Calculations on the H₃CO–Si–Si(O)(O)–OCH₃ surface dimer under −1% strain with DFT-PBE yield a strain and steric energy penalty of 0.90 eV per dimer and an IE of 3.65 eV.